First-principles data

| compound | case | observed | functional | DOS within ~0.2 eV of EF [states/eV per atom] | mean carrier speed at the Fermi energy [10⁵ m/s] | spin polarization near the Fermi level [%] | maximum local spin moment [μB] |
|---|---|---|---|---|---|---|---|
| Cu3Au-type MnPt3 | pressurized to 6 GPa | MnPt3 (Cu3Au type, Pm-3m) at ambient pressure: ordered moment = 3.6 μB (for Mn, 77 K, neutron diffraction and magnetization) | GGA-PBE | 0.786 | 4.180 | 30.22 | 3.700 |